We ran r2SCAN+SOC on MnCo2Pt8 [C2/m] and found that its orbital magnetic moment of manganese with spins along [0.38 0 1] is 0.040 μB, its orbital magnetic moment of cobalt with spins along [0.38 0 1] is 0.078 μB, its orbital magnetic moment of manganese with spins along [−0.55 0 1] is 0.027 μB and its orbital magnetic moment of cobalt with spins along [−0.55 0 1] is 0.048 μB.

When the 197Au nuclear gamma resonance (NGR) spectrum of K5AuO2Br2 [No. 55] is calculated with r2SCAN+rVV10, the ΔE_Q(Au) is -6.19 mm/s, the EFG V_zz (Au) is -58.3 ×10²¹ V/m² and the electric field gradient asymmetry η at the gold nucleus is 0.08.

When Ca4SnP [No. 123] is calculated with DFT-r2SCAN, the electronic DOS g(E_F) is 0.19 per eV per atom and the Sommerfeld constant without mass enhancement is 2.76 mJ/(mol K²).

We ran r2SCAN+SOC on Zr6MnAs2 [P-62m] and found that its orbital magnetic moment of manganese with spins along c is -0.003 μB and its μ_orb of Mn (spins ∥ [120]) is -0.007 μB.

We ran r2SCAN+SOC on Sc6FeSn2 [No. 189] and found that its magnetocrystalline anisotropy constant is -0.14 MJ/m³ and its E_MCA is -0.17 meV per magnetic atom.

When the Cd_i defect in Cd2ZnO3 [No. 44] (in the growth environment that most promotes this defect) is calculated with r2SCAN with HSE06 band edges (remark: further charges may be stable), the formation energy at the VBM for charge state +2 is -1.80 eV, the formation energy at the VBM for charge state +1 is -0.58 eV and the formation energy at the VBM for charge state 0 is 0.66 eV.

When the O_i defect in Y3ScO6 [No. 148] (in the growth environment that most promotes this defect) is calculated with r2SCAN with HSE06 band edges, the formation energy at the VBM for charge state +2 is 0.97 eV and the formation energy at the VBM for charge state +1 is 0.95 eV.

When KHgNbBr6 [No. 163] is calculated with r2SCAN+rVV10, the magnitude of the Hg quadrupole coupling constant is 25.9 MHz and the max. NQR freq. (Hg) is 12.9 MHz.

We ran DFT-r2SCAN on Hf3AuN [Cmcm] and found that its EFG V_zz (Au) is 35.6 ×10²¹ V/m², its electric field gradient asymmetry η at the gold nucleus is 0.55, its magnitude of the Au quadrupole coupling constant is 470 MHz and its max. NQR freq. (Au) is 247 MHz.

We ran GW (G0W0 from r2SCAN) on RhSiTe [No. 14] and found that its calculated E_gap is 0.88 eV.

We ran DFT-r2SCAN on Ba2PdOsO6 [No. 12] and found that its EFG V_zz (Os) is -33.3 ×10²¹ V/m² and its electric field gradient asymmetry η at the osmium nucleus is 0.02.

We ran DFT-r2SCAN on the 197Au nuclear gamma resonance (NGR) spectrum of La2Ir2Au [No. 71] and found that its ΔE_Q(Au) is 4.39 mm/s, its EFG V_zz (Au) is 39.6 ×10²¹ V/m² and its electric field gradient asymmetry η at the gold nucleus is 0.53.

We ran r2SCAN+SOC on valence-band holes in RbCdAuS2 [No. 54] and found that its maximum power factor divided by relaxation time at 600 K with a Seebeck coefficient magnitude of at least 100 μV/K is 13 ×10¹⁰ W/(m K² s).

We ran r2SCAN+rVV10 on LiTl2HgBr5 [No. 36] and found that its magnitude of the Hg quadrupole coupling constant is 117 MHz and its max. NQR freq. (Hg) is 61.8 MHz.

We ran r2SCAN+rVV10 on NaAuGeTe3 [No. 11] and found that its EFG V_zz (Au) is 26.7 ×10²¹ V/m² and its electric field gradient asymmetry η at the gold nucleus is 0.25.

When ScFeB2 [Pnma] is calculated with r2SCAN+SOC, the magnetocrystalline anisotropy constant is 0.088 MJ/m³, the E_MCA is 0.022 meV per magnetic atom, the anisotropy field is 0.72 T, the magnetic hardness parameter κ is 1.09 and the upper limit of the energy product is 19 kJ/m³.

When double perovskite Cs2AgFeBr6 is calculated with r2SCAN+SOC, the orbital magnetic moment of iron with spins along c is 0.063 μB, the orbital magnetic moment of bromine with spins along c is 0.008 μB, the Fe orbital moment for magnetization along the a axis is 0.060 μB and the Br orbital moment for magnetization along the a axis is 0.008 μB.

We ran DFT-r2SCAN on the 197Au nuclear gamma resonance (NGR) spectrum of AuZn2Sn [No. 8] and found that its ΔE_Q(Au) is -1.44 mm/s, its EFG V_zz (Au) is -12.1 ×10²¹ V/m² and its electric field gradient asymmetry η at the gold nucleus is 0.88.

When Ho6CoBi2 [No. 189] is calculated with r2SCAN+rVV10, the distance to the convex hull is 18 meV/atom.

We ran r2SCAN+SOC on NiFeN [No. 123] and found that its orbital magnetic moment of iron with spins along c is 0.018 μB and its Fe orbital moment for magnetization along the a axis is 0.038 μB.

When the 193Ir nuclear gamma resonance (NGR) spectrum of Ba8IrPd3 [No. 21] is calculated with DFT-r2SCAN, the ΔE_Q(Ir) is 0.36 mm/s, the EFG V_zz (Ir) is 2.32 ×10²¹ V/m² and the electric field gradient asymmetry η at the iridium nucleus is 0.15.

We ran r2SCAN+rVV10 on Hf2Si(101) (I4/mcm) on a NbAs(001) (I41md) substrate (remark: the work of separation and contact potential missed their lab checks) and found that its ideal work of separation (W_sep) is 2.05 J m⁻² and its ΔΦ (Hf2Si relative to NbAs) is -0.96 eV.

We ran DFT-r2SCAN on Sr4ZnIn [No. 123] and found that its Fermi-level density of states is 0.54 per eV per atom.

We ran DFT-r2SCAN on SrYPt4 [F-43m] and found that its EFG V_zz (Pt) is -24.0 ×10²¹ V/m² and its electric field gradient asymmetry η at the platinum nucleus is 0.00.

We ran DFT-r2SCAN on the 197Au nuclear gamma resonance (NGR) spectrum of Mg4Pd7Au [No. 2] and found that its ΔE_Q(Au) is 1.49 mm/s, its EFG V_zz (Au) is 13.6 ×10²¹ V/m² and its electric field gradient asymmetry η at the gold nucleus is 0.41.

We ran r2SCAN+SOC on MnTi3O8 [P63mc] and found that its orbital magnetic moment of manganese with spins along c is -0.013 μB and its Mn orbital moment for magnetization along the a axis is -0.014 μB.

We ran r2SCAN+rVV10 on NiMnSb(100) (F-43m) on a NbP(001) (I41md) substrate (remark: the work of separation and contact potential missed their lab checks) and found that its ideal work of separation (W_sep) is 2.52 J m⁻² and its ΔΦ (NiMnSb relative to NbP) is -0.59 eV.

We ran r2SCAN+rVV10 on Hg2Sb3Br [No. 15] and found that its EFG V_zz (Hg) is -54.3 ×10²¹ V/m², its electric field gradient asymmetry η at the mercury nucleus is 0.21, its magnitude of the Hg quadrupole coupling constant is 508 MHz and its max. NQR freq. (Hg) is 256 MHz.

When LaIr2GaSi [No. 107] is calculated with DFT-r2SCAN, the magnitude of the Ir quadrupole coupling constant is 95.0 MHz and the max. NQR freq. (Ir) is 50.6 MHz.

We ran DFT-r2SCAN on the 197Au nuclear gamma resonance (NGR) spectrum of Sc4Mg3Au [No. 123] and found that its ΔE_Q(Au) is -1.51 mm/s, its EFG V_zz (Au) is -14.3 ×10²¹ V/m² and its electric field gradient asymmetry η at the gold nucleus is 0.00.

We ran r2SCAN+SOC on electron carriers in LaGaOSe2 [No. 29] and found that its S at carrier concentration 1e+21 cm⁻³ and T = 300 K is -29 μV/K.

We ran DFT-r2SCAN on the 197Au nuclear gamma resonance (NGR) spectrum of ZrTiAgAu [No. 99] and found that its ΔE_Q(Au) is -1.82 mm/s, its EFG V_zz (Au) is -17.1 ×10²¹ V/m² and its electric field gradient asymmetry η at the gold nucleus is 0.00.